Sn2CsBr5 [I4/mcm, #140], electron carriers by HSE06 + spin-orbit coupling → Seebeck coefficient at 600 K (doping 1e+18 per cm³) -553 μV/K, Seebeck coefficient at 600 K (doping 1e+19 per cm³) -355 μV/K, Seebeck coefficient at 600 K (doping 1e+20 per cm³) -166 μV/K, Seebeck coefficient at 600 K (doping 1e+21 per cm³) -86 μV/K
indium orthoniobate [Pnc2, #30] by r²SCAN → mean on site force constant (In) 254 N/m, mean on site force constant (Nb) 517 N/m, mean on site force constant (O) 216 N/m
AgMg2InTe4 [I-42m] by r²SCAN+rVV10 and r²SCAN (remark: signs depend on the cell's orientation) → piezoelectric stress coefficient (e14) 0.11 C/m², piezoelectric stress coefficient (e36) 0.12 C/m²
Co2FeAl [Fm-3m], Co 2p core level, reference: CoTe2, in space group 164 by r²SCAN → binding energy from the Fermi level 778.20 eV, binding energy shift 0.14 eV, initial state part of the shift 0.19 eV, screening part of the shift -0.05 eV
gamma-YPS [P2_1/c, #14] by r²SCAN → electron Frohlich coupling 2.30, electron polaron binding 168 meV, electron polaron mass 0.86 m_e, hole Frohlich coupling 5.07, hole polaron binding 388 meV, hole polaron mass 14 m_e
CaSr3Sb2S [Immm, #71] by r²SCAN and r²SCAN+rVV10 → electronic permittivity 7.83, ionic permittivity 43.0, refractive index 2.80, birefringence 0.141, reflectance below the gap 0.224, electronic polarisability 40.1 Å³ per formula unit
CaAgBiF6 [P42nm], electrons by r²SCAN + spin-orbit coupling (remark: The electrons are so heavy that they may hop rather than move in bands, which the calculation assumes) → Seebeck coefficient at 300 K (doping 1e+18 per cm³) -754 μV/K, Seebeck coefficient at 300 K (doping 1e+19 per cm³) -555 μV/K, Seebeck coefficient at 300 K (doping 1e+20 per cm³) -358 μV/K, Seebeck coefficient at 300 K (doping 1e+21 per cm³) -164 μV/K
CuP3O9 [Cc, #9] by r²SCAN and HSE06 → static dielectric constant 8
MnZrSnO6 [P42nm] by r²SCAN+U → vibrational free energy (50 K) 72 meV/atom, vibrational free energy (100 K) 71 meV/atom, vibrational free energy (200 K) 63 meV/atom, vibrational free energy (298 K) 50 meV/atom, vibrational free energy (600 K) -28 meV/atom, vibrational free energy (1000 K) -186 meV/atom
AgAlP2Se6 [C2] by r²SCAN and r²SCAN+rVV10 (remark: signs depend on the cell's orientation) → Pockels coefficient (r12) 4.02 pm/V, Pockels coefficient (r61) 4.01 pm/V, Pockels coefficient (r22) -3.72 pm/V, Pockels coefficient (r32) 0.85 pm/V, Pockels coefficient (r43) 0.32 pm/V, Pockels coefficient (r41) 0.21 pm/V
TiGeMoO6 [P-31c, #163], at a temperature of 600 K by r²SCAN+U → frequency below which heat is carried in 100 nm grains (50%) 105 cm-1, frequency below which heat is carried in 100 nm grains (90%) 285 cm-1
Ni3Hf3As4 [I-43d, #220] by r²SCAN → rms displacement along one axis at 298 K (Hf) 0.075 Å, rms displacement along one axis at 298 K (Ni) 0.069 Å, rms displacement along one axis at 298 K (As) 0.067 Å